Calculated properties

crystal & symmetry & system & theory & remark & formation enthalpy [eV/atom] \\
\hline
RhBaSbO6 & No. 149 & - & vdW-DF-cx & doubtful: it includes the strain energy of another functional's geometry & -1.65 \\
TaVN & P3m1 & - & r2SCAN & - & -0.94 \\
ScLa3Mg4 & No. 123 & - & PBEsol & - & -0.06 \\
PtSi2 & Pnnm & - & r2SCAN & - & -0.42 \\
ZnAl2Ba12 & No. 87 & - & optB88-vdW & doubtful: it includes the strain energy of another functional's geometry & -0.04 \\
Sr3STeSe & No. 10 & - & SevenNet-0 (machine-learned potential) & - & -1.96 \\
ThNa2F6 & No. 162 & - & PBEsol & - & -3.50 \\
NbRb3SeSTe2 & No. 8 & - & HSE06 & - & -1.11 \\
WMo2ReB8 & No. 6 & - & r2SCAN & - & -0.35 \\
Ca2LaYIr2Zn2 & C2 & - & SevenNet-l3i5 (machine-learned potential) & - & -0.51 \\
Ga2Cu3Au6 & No. 2 & - & HSE06 & doubtful: it includes the strain energy of another functional's geometry & -0.10 \\
Bi2In3Ca & No. 15 & - & MS-B86bl & doubtful: it includes the strain energy of another functional's geometry & -0.24 \\
AuGeP2 & No. 122 & - & PET-OMat-S (machine-learned potential) & - & -0.02 \\
In5Zn2ZrHf3 & No. 6 & - & r2SCAN & - & -0.29 \\
InWO4 & No. 14 & - & HSE06 & doubtful: it includes the strain energy of another functional's geometry & -1.76 \\
MnAsS4 & No. 12 & 2D sheet, 1 layer & PET-OMat-S (machine-learned potential) & doubtful: it includes the strain energy of another functional's geometry & -0.32 \\